1. Ga2TeSe (space group R3m): rev-vdW-DF2 enthalpy of formation -0.4 eV per atom